Computed values

| Compound | Symmetry | Case | Method | Remark | Result |
|---|---|---|---|---|---|
| monoclinic HfO2 | - | Cu(i)-Si(Hf) complex, charge 0, spin 1/2, about C1 symmetry, nucleus: O with 1 Cu at 2.02 Å and 3 Hf at 2.13 to 2.22 Å, 2.02 Å from the atom with the most spin | DD-PBE0 on HSE06 geometries | - | isotropic ¹⁷O hyperfine coupling a -38.1 MHz; axial ¹⁷O hyperfine coupling b (A∥ = a + 2b) -8.82 MHz; quadrupole coupling eQVzz/h of ¹⁷O -1.32 MHz; net spin on the atom (in its Voronoi cell) 0.055 electrons |
| monoclinic ZrO2 | P21/c | Ga on Zr's site next to Ta on Zr's site, charge +1, spin 1/2, about C1 symmetry, nucleus: O with 1 Ga at 1.91 Å and 2 Zr at 2.04 to 2.15 Å, 2.74 Å from the atom with the most spin | HSE06 hybrid DFT | a lower, rearranged state exists | isotropic ¹⁷O hyperfine coupling a -4.02 MHz; axial ¹⁷O hyperfine coupling b (A∥ = a + 2b) -4.03 MHz; quadrupole coupling eQVzz/h of ¹⁷O -2.49 MHz; field-gradient asymmetry η 0.19; net spin on the atom (in its Voronoi cell) 0.021 electrons; net s spin on the atom (in its PAW sphere) 0.001 electrons |
| corundum (Al2O3) | - | Rh(i), charge 0, spin 1/2, about C1 symmetry, nucleus: O with 4 Al at 1.91 to 2.06 Å and 1 Rh at 2.26 Å, 2.26 Å from the atom with the most spin | PBEsol on HSE06 geometries | - | isotropic ¹⁷O hyperfine coupling a -59.9 MHz; axial ¹⁷O hyperfine coupling b (A∥ = a + 2b) -10.2 MHz; quadrupole coupling eQVzz/h of ¹⁷O 2.09 MHz; net spin on the atom (in its Voronoi cell) 0.067 electrons |